{"formula": "InGaZnO4 in a low-density amorphous state at 4.75 g/cm³", "case": "O atom (bonded to 2 In and 2 Zn; 2.76 Å from the defect) at an O vacancy (charge 0; the missing O was bonded to 3 In; nearest metals In at 1.7 Å, In at 1.9 Å, In at 2.0 Å, Zn at 3.1 Å and Zn at 3.4 Å)", "xc": "r2SCAN", "remark": "not checked against measurements; a learned potential made the glass; with the core hole its sign may differ", "initial-state O 1s core-level shift (CLS) from the mean O binding energy in the defect-free film [eV]": -0.34, "O 1s BE shift (initial state only, same atom, defective minus pristine) [eV]": -0.03}
{"formula": "amorphous ternary oxide containing indium and gallium in a mole ratio of 1 to 2", "case": "O atom (bonded to 2 In and 2 Ga; to 2 In and 1 Ga without the defect; 2.96 Å from the defect) at interstitial H (charge -1; as a hydroxyl; nearest metals Ga at 2.3 Å, Ga at 2.5 Å, In at 2.7 Å, Ga at 2.9 Å and In at 3.1 Å)", "xc": "r2SCAN", "remark": "not checked against measurements; a learned potential made the glass; metals trap two of the electrons, and in HSE06 such forms are almost never as stable as charge +1; without the cell's charged background, about 0.2 eV higher per unit of positive charge; with the core hole its sign may differ", "initial-state O 1s core-level shift (CLS) from the mean O binding energy in the defect-free film [eV]": -0.53, "O 1s BE shift (initial state only, same atom, defective minus pristine) [eV]": -0.16}
{"formula": "Ga2O3 (amorphous)", "case": "O atom (bonded to 3 Ga; 2.77 Å from the defect) at interstitial H (charge -1; as H on metal; nearest metals Ga at 1.5 Å, Ga at 3.0 Å, Ga at 3.1 Å, Ga at 3.1 Å and Ga at 3.2 Å)", "xc": "r2SCAN", "remark": "not checked against measurements; a learned potential made the glass; usually not the lowest form at this charge; without the cell's charged background, about 0.2 eV higher per unit of positive charge; with the core hole its sign may differ", "initial-state O 1s core-level shift (CLS) from the mean O binding energy in the defect-free film [eV]": 0.21, "O 1s BE shift (initial state only, same atom, defective minus pristine) [eV]": -0.11}
{"formula": "amorphous 4:2:3 indium-gallium-zinc oxide", "case": "O atom (neighbours Zn at 2.02 Å (which has 4 O), Zn at 2.05 Å (4 O), Zn at 2.11 Å (4 O), In at 2.13 Å (5 O); 2.62 Å from the defect) at an O vacancy (charge 0; the missing O was bonded to 2 In, 1 Ga and 1 Zn; nearest metals In at 1.7 Å, Zn at 1.9 Å, In at 2.5 Å, Ga at 2.6 Å and Zn at 3.5 Å)", "xc": "r2SCAN", "remark": "not checked against measurements; a learned potential made the glass; it may ionize in a larger cell; with the core hole its sign may differ", "initial-state O 1s core-level shift (CLS) from the mean O binding energy in the defect-free film [eV]": 0.07, "O 1s BE shift (initial state only, same atom, defective minus pristine) [eV]": 0.35}